Calculated properties

According to binary-encounter-Bethe (BEB) theory on Hartree-Fock orbitals with an ωB97M-V threshold, gaseous SiEt(NMe2)2 (name: bis(dimethylamido)(ethyl)silicon) (remark: not checked against measurements) has a total electron-impact ionization cross section at 8 eV of 0.398 Å², a total electron-impact ionization cross section at 10 eV of 0.899 Å², a total electron-impact ionization cross section at 12 eV of 1.72 Å², a total electron-impact ionization cross section at 15 eV of 3.59 Å², a total electron-impact ionization cross section at 20 eV of 8.65 Å² and a total electron-impact ionization cross section at 30 eV of 16.4 Å².
At the r²SCAN level, an O atom (bonded to 2 In and 1 Ga; 3.53 Å from the defect) at interstitial H (charge -1; as H on metal; nearest metals In at 1.8 Å, In at 2.1 Å, In at 3.1 Å, In at 3.5 Å and In at 3.7 Å) in amorphous In-Ga oxide (In:Ga = 3:1) (remark: such values missed their lab check; a learned potential made the glass; usually not the lowest form at this charge) shows a quadrupole coupling C_Q of ¹⁷O of 5.10 MHz and a field-gradient asymmetry η of 0.76.
According to r²SCAN+rVV10, a free-standing (001) film of 4 cation layers cut from monoclinic (P21/c) ZrO2 (bare) (remark: not checked against measurements) has an effective coordination number in cation layer 1 (counted from the surface, mean of both faces) of 4.8 and an effective coordination number in cation layer 2 (counted from the surface, mean of both faces) of 6.0.
At the r²SCAN level, an O atom (neighbours Ga at 1.86 Å (which has 4 O), Ga at 2.02 Å (6 O), Ga at 2.13 Å (5 O), Ga at 2.20 Å (4 O); 2.82 Å from the defect) at an O vacancy holding two H (charge 0; as two H on metals; the missing O was bonded to 1 In and 2 Ga; nearest metals Ga at 2.1 Å, Ga at 2.4 Å, In at 2.5 Å, Ga at 2.9 Å and Ga at 3.3 Å) in amorphous oxide with a metal composition of In:Ga:Zn = 1:4:1 (remark: such values missed their lab check; a learned potential made the glass; the sign means little, as η is near 1) shows a quadrupole coupling C_Q of ¹⁷O of -3.43 MHz and a field-gradient asymmetry η of 0.99.
According to scalar-relativistic PBE0, an isolated pair of neutral Si and Ir atoms (lowest electronic state found, relative to the separate atoms) (remark: not checked against measurements) has an interaction energy (0.25 Å apart) of 10034.1 eV, an interaction energy (0.3 Å apart) of 6408.9 eV, an interaction energy (0.35 Å apart) of 4302.0 eV, an interaction energy (0.4 Å apart) of 2993.7 eV, an interaction energy (0.45 Å apart) of 2125.8 eV and an interaction energy (0.5 Å apart) of 1533.8 eV.
According to HSE, tetragonal (P42/nmc) HfO2:Er with Er at a cation-site fraction of 12.5% and compensating V_O at an O-site fraction of 3.12% (fully relaxed, single Hf28Er4O62 SQS) (remark: the same calculation in r2SCAN+rVV10 missed its lab check; the tetragonal cell is distorted, and is tetragonal only on average) has a mean static permittivity (at fixed strain) of 28.1, a lowest principal static permittivity (at fixed strain) of 25.8, a middle principal static permittivity (at fixed strain) of 28.6 and a highest principal static permittivity (at fixed strain) of 30.0.
At the r²SCAN+rVV10 level, one Mn atom on freestanding single-layer h-BN with an isolated B monovacancy (adsorption site, 71-atom periodic sheet) shows a highest filled level relative to the vacuum (on the atom's side) of -4.24 eV and a lowest empty level relative to the vacuum (on the atom's side) of -3.62 eV.
At the rev-vdW-DF2 level, C2H4* → CH2CH* + H* on Al/Co-terminated CoAl(110) (remark: not checked against measurements) shows a reaction energy (each species adsorbed separately) of -0.20 eV.
According to harmonic transition-state theory on r²SCAN+rVV10//rev-vdW-DF2, the reaction cyclo[CH(CH2CH3)CH2CH2CH2CH2CH2]* → cyclo[C(CH2CH3)CH2CH2CH2CH2CH2]* + H* on Ru(10-11) (remark: the same calculation in rev-vdW-DF2 missed its lab check on barriers) has a log10 of the forward rate constant in s⁻¹ (200 °C) of 5.0, a log10 of the forward rate constant in s⁻¹ (300 °C) of 6.2, a log10 of the forward rate constant in s⁻¹ (400 °C) of 7.2, a log10 of the backward rate constant in s⁻¹ (300 °C, per site at unit coverages) of 4.4 and a log10 of the reaction probability per collision from the gas (300 °C) of -0.2.
At the PBEsol + Boltzmann transport with a constant mean free path level, CaNi12B6 (calcium nickel boride) in R-3m (relaxed using the r2SCAN functional) (remark: the same calculation in r2SCAN missed its lab check) shows an ordinary weak-field Hall coefficient at 295 K (negative if electron-like) (field along a) of -0.956 ×10⁻¹⁰ m³/C, an ordinary weak-field Hall coefficient at 295 K (negative if electron-like) (field along c) of 0.398 ×10⁻¹⁰ m³/C and an ordinary weak-field Hall coefficient at 295 K (negative if electron-like) (averaged over directions) of -0.505 ×10⁻¹⁰ m³/C.
At the B2GP-PLYP-D3(BJ)//ωB97X-D3(BJ) level, the gas-phase ion-pair formation e⁻ + Ru(PhEt)(C4H6) → Ru(C4H6)⁻ + PhEt⁺ + e⁻ (PhEt: ethylbenzene, ligand: butadiene) (remark: not checked against measurements) shows a thermochemical threshold energy at 0 K of 11.88 eV.
According to scalar-relativistic r²SCAN, an isolated pair of neutral Ga and Te atoms (lowest electronic state found, spin-unrestricted) has an expectation value of S² (1.4 Å apart) of 0.75, an expectation value of S² (1.5 Å apart) of 0.75, an expectation value of S² (1.6 Å apart) of 0.75, an expectation value of S² (1.8 Å apart) of 0.76, an expectation value of S² (2 Å apart) of 0.76 and an expectation value of S² (2.2 Å apart) of 0.76.
At the transition-state theory with Eckart tunneling on PW6B95-D3(BJ)//ωB97X-D3(BJ) level, the gas-phase ligand exchange Ta(CH3)3Cl2 + AlH3 → TaH(CH3)2Cl2 + AlH2(CH3) (remark: not checked against measurements; one step's saddle wasn't found in DFT; overstated, as the saddle lies below the reactants) shows a log10 of the rate constant in cm³ molecule⁻¹ s⁻¹ (100 °C, high-pressure limit) of -9.4, a log10 of the rate constant in cm³ molecule⁻¹ s⁻¹ (200 °C, high-pressure limit) of -9.4, a log10 of the rate constant in cm³ molecule⁻¹ s⁻¹ (300 °C, high-pressure limit) of -9.6 and a log10 of the rate constant in cm³ molecule⁻¹ s⁻¹ (400 °C, high-pressure limit) of -10.0.
According to GGA-PBEsol, W on Mo's site at the 1/2⟨111⟩ 71° mixed dislocation in molybdenum (Mo) in Im-3m (b = 1/2⟨111⟩, ξ ∥ ⟨111⟩, (110) glide plane, defect repeated periodically every 8.1 Å along the line) has a distance from W to its nearest atom (in the bulk) of 2.71 Å and a Löwdin charge of W (in the bulk) of 0.13 e.
According to rev-vdW-DF2//r²SCAN+rVV10, Ti(OMe)4 adsorbed on α-cristobalite SiO2(101) with 2.4 OSiMe3 and 2.4 OH per nm² (coverage 0.61 per nm², intact) (remark: not checked against measurements; one of several forms of this termination; counts from the monomer, though the vapour can be largely dimers) has an adsorption energy (negative if bound) of -0.79 eV.
According to r²SCAN-D4/SMD//B3LYP-D4, the wet-etch reaction in which aqueous HF2⁻ cleaves the P-O bond of PO(OH)2-OSi(OH)3 (a molecular model of phosphosilicate glass) (3 additional explicit water molecules, 1 M etchant, associative mechanism) (remark: this method missed its lab check) has a Gibbs energy of the reactant complex relative to the separated reactants (25 °C) of -41.7 kJ/mol, a Gibbs energy of the first transition state relative to the separated reactants (P-F forms and H transfer, 25 °C) of 68.3 kJ/mol, a Gibbs energy of the intermediate relative to the separated reactants (adduct, 25 °C) of 50.0 kJ/mol, a Gibbs energy of the second transition state relative to the separated reactants (P-O breaks and 3 H transfers, 25 °C) of 64.2 kJ/mol and a Gibbs energy of the product complex relative to the separated reactants (25 °C) of -38.0 kJ/mol.
According to r²SCAN, ruthenium aluminide (RuAl) in Pm-3m (sheared along [11-1] on (112), cell otherwise free to relax) (remark: not checked against measurements; run without spin, though a magnetic state lies lower at the highest stress; in r2SCAN an instability sets in before the peak) has an engineering shear strain at the peak stress of 26.5 %.
At the transition-state theory on optB88-vdW//r²SCAN+rVV10 level, the reaction Mo(CO)6 → Mo(CO)5* + CO at a full inhibitor layer of butylamine (bound by BuNH2 → C4H11N*; 1.7 per nm²), less one molecule per cell, on amorphous Si3N4 with surface densities of 4.3 NH2 and 4.3 NH per nm² (1.16 nm² supercell, gas pressure 10 Pa) (remark: not checked against measurements; its edge-sharing tetrahedra may be unusually reactive; one patch of a glass that a learned potential made; the slab has a lower form; with estimated vibrations) shows a Arrhenius activation energy of the reaction from the adsorbed state (250 °C) of 1.13 eV, a log10 of the rate constant of the reaction from the adsorbed state in s⁻¹ (250 °C) of 1.3, a log10 of the reverse rate constant in s⁻¹ (250 °C) of 8.1 and a log10 of the reaction probability per collision (250 °C) of -8.8.
According to HSE06-D3//r²SCAN+rVV10, HCl adsorbed on hydroxylated bixbyite Y2O3(111), with 3.1 bridging OH per nm² (coverage 0.52 per nm², reacted: split into Cl (on Y) and H (on O), 1 Cl-H bond opened) (remark: not checked against measurements; other products may be lower) has a reactive adsorption energy from the gas (negative if exothermic) of -2.94 eV.
At the ωB97M-V//ωB97X-D3(BJ) level, gaseous AsMe2(iPr) (name: isopropyldimethylarsine) shows a change in the cation's energy on relaxing from the neutral's geometry of -0.62 eV.
At the LAK on r²SCAN geometries level, an O atom (bonded to 2 In and 1 Zn at 1.88 to 2.06 Å) in amorphous oxide with a metal composition of In:Ga:Zn = 1:1:4 (quenched sample no. 3, free of defects) (remark: such values missed their lab check; a learned potential made the glass) shows a quadrupole coupling C_Q of ¹⁷O of 2.97 MHz.
At the HSE06-D3(BJ)//r²SCAN+rVV10 level, the etch step *HfBr3 + HBr(g) → *HfBr3-Br + H (on 1 O) (HBr splitting its H-Br bond; once the site has reacted with 3 HBr) on amorphous HfO2 with an unpassivated surface (lateral cell area of 1.19 nm²) (remark: not checked against measurements; a higher saddle may lie on the way; a lower path may exist; a surface atom is also pulled from its site; one patch of a glass that a learned potential made; the saddle covers only a later part of the step; the saddle may be that of another motion) shows an activation barrier (from the start of the path) of 0.01 eV, a transition-state energy (relative to the separated reactants) of -0.72 eV and an overall barrier (largest rise from any state to a later one) of 0.01 eV.
According to r²SCAN, an In atom (neighbours O at 2.08, 2.10, 2.14 and 2.24 Å; nearest metal In at 3.26 Å; 2.17 Å from the defect) at an O vacancy (charge +1; the missing O was bonded to 2 In and 2 Zn; nearest metals In at 1.9 Å, In at 2.2 Å, Zn at 2.4 Å, Zn at 3.1 Å and Zn at 3.6 Å) in amorphous InGaZnO4 of low density (5.53 g/cm³) (remark: a learned potential made the glass; this form is never the stable one in HSE06) has a net s spin on the atom (in its PAW sphere) of 0.035 electrons, a net p spin on the atom (in its PAW sphere) of 0.017 electrons and a net d spin on the atom (in its PAW sphere) of 0.002 electrons.
At the LAK on r²SCAN geometries level, a Ga atom (bonded to 4 O; 3.44 Å from the defect) at an O vacancy (charge +2; the missing O was bonded to 3 In and 1 Ga; nearest metals In at 2.1 Å, Ga at 2.1 Å, In at 2.4 Å, In at 2.7 Å and Ga at 3.1 Å) in amorphous In-Ga oxide (In:Ga = 2:1) (remark: such values missed their lab check; a learned potential made the glass) shows a quadrupole coupling C_Q of ⁷¹Ga of 28.1 MHz.